First-principles data

With r²SCAN+rVV10, we obtain for a film of hexagonal Pt₂Si₃(0001) on hexagonal Cr₂AlC(0001) a work of separation (WoS) of 4.39 J/m², a shortest interatomic distance across the interface of 2.24 Å and a Φ(Pt₂Si₃) − Φ(Cr₂AlC) of -0.568 eV. With r²SCAN+rVV10, we obtain for a film of wolframite-type InNbO₄(110) on cubic MgS(100) a work of separation (WoS) of 0.920 J/m², a shortest interatomic distance across the interface of 1.91 Å and an interface dipole barrier of 1.44 eV. With r²SCAN+rVV10, we obtain for a film of cubic LaZn(100) on orthorhombic Ru₄Si₃(001) a work of separation (WoS) of 3.31 J/m², a shortest interatomic distance across the interface of 2.46 Å and a Φ(LaZn) − Φ(Ru₄Si₃) of -0.423 eV. With r²SCAN+rVV10, we obtain for a film of orthorhombic PtSi(100) on face-centered cubic Th(111) a work of separation (WoS) of 3.57 J/m², a shortest interatomic distance across the interface of 2.93 Å and a Φ(PtSi) − Φ(Th) of 1.54 eV. Calculations on a film of rhombohedral Sr₃P₂O₈(0001) on rhombohedral Al₂O₃(011̄2), coincidence cell 2 with r²SCAN+rVV10 yield a work of separation (WoS) of 1.13 J/m², a shortest interatomic distance across the interface of 1.91 Å and an interface dipole barrier of -3.63 eV. With r²SCAN+rVV10, we obtain for a film of rhombohedral Bi₂Te₂S(0001) on cubic InP(111)B a work of separation (WoS) of 0.294 J/m², a shortest interatomic distance across the interface of 3.60 Å and an interface dipole barrier of -0.429 eV. With r²SCAN+rVV10, we obtain for a film of tetragonal Ir₃Si(110) on orthorhombic ZrGeTe₄(010) (remark: this method failed a lab check: work of separation) a work of separation (WoS) of 2.70 J/m². With r²SCAN+rVV10, we obtain for Fm-3m Al(110) on P21/c TlAsS2(001) (remark: this method failed a lab check: work of separation) a work of separation (WoS) of 0.779 J/m². With r²SCAN+rVV10, we obtain for Pm-3m KTaO3(100) on Pm-3m BaSnO3(100) a work of separation (WoS) of 1.22 J/m², a shortest interatomic distance across the interface of 2.06 Å and an interface dipole barrier of -2.23 eV. Calculations on a film of fcc Cu(100) on cubic BaSnO₃(100) with r²SCAN+rVV10 (remark: this method failed a lab check: work of separation) yield a work of separation (WoS) of 1.86 J/m². With r²SCAN+rVV10, we obtain for bilayer AgCSO₃F₃ a reversible work of separation per unit interface area of 0.147 J/m², a tangential interface stiffness (K_t) of 11.8 GPa/nm and a vertical distance between the layers' facing surface atoms of 2.36 Å. Calculations on Pa-3 RuS2(100) on P-3m1 La2O2S(01-11) with r²SCAN+rVV10 yield a work of separation (WoS) of 0.771 J/m², a shortest interatomic distance across the interface of 2.32 Å and an interface dipole barrier of 0.988 eV.